{"formula": "Pd6Sn2P", "sg": "P31m", "case": "neutral Pd vacancy (10-fold site), simulation box of 27 atoms", "xc": "HISS", "N(E) within ~0.4 eV of EF [states/eV per atom]": 0.219}
{"formula": "ScAuIn5", "sg": "P4/mmm", "case": "neutral In-on-Au antisite, simulation box of 28 atoms", "xc": "DFT-r2SCAN", "N(E) within ~0.4 eV of EF [states/eV per atom]": 0.413}
{"formula": "MgScTiS4", "sg": "Imma", "case": "neutral Sc-on-Mg antisite, simulation box of 28 atoms", "xc": "DFT-HSE06", "N(E) within ~0.4 eV of EF [states/eV per atom]": 0.084, "degree of spin polarisation around EF [%]": 82.46, "total magnetization of the cell [μB]": 5, "highest spin magnetic moment among all atomic sites [μB]": 1.088}
{"formula": "MgCu8In3", "sg": "Cm", "case": "Zn substituting for In (next to 12 Cu, 1 In and 3 Mg), 1 in 9", "xc": "optB88-vdW", "N(E) within ~0.4 eV of EF [states/eV per atom]": 0.359}
{"formula": "VW2GeSi5", "sg": "I4mm", "case": "Mo-for-vanadium substitution, site fraction 1/4", "xc": "DFT-PBEsol", "N(E) within ~0.4 eV of EF [states/eV per atom]": 0.246}
{"formula": "TiPt5P", "sg": "P4/mmm", "xc": "DFT-PBEsol", "N(E) within ~0.4 eV of EF [states/eV per atom]": 0.627}
{"formula": "YbPtBi", "sg": "F-43m", "xc": "DFT-HSE06", "N(E) within ~0.4 eV of EF [states/eV per atom]": 1.179}
{"formula": "Ca2Pd4Ga3Sn", "sg": "P-4m2", "xc": "DFT-PBEsol", "N(E) within ~0.4 eV of EF [states/eV per atom]": 0.489}
{"formula": "RhZn7", "sg": "Fm-3m", "xc": "DFT-r2SCAN", "N(E) within ~0.4 eV of EF [states/eV per atom]": 0.326}
{"formula": "cubic Laves phase NbCr2", "case": "Zr-for-Cr substitution, site fraction 1/16", "xc": "DFT-PBEsol", "N(E) within ~0.4 eV of EF [states/eV per atom]": 1.027}
{"formula": "Hf6IrSb2", "sg": "P31m", "xc": "DFT-HSE06", "N(E) within ~0.4 eV of EF [states/eV per atom]": 0.440}
{"formula": "Nb3Mo3AgAl", "sg": "R3", "case": "neutral Nb-on-Ag antisite, simulation box of 32 atoms", "xc": "DFT-HSE06", "N(E) within ~0.4 eV of EF [states/eV per atom]": 0.776}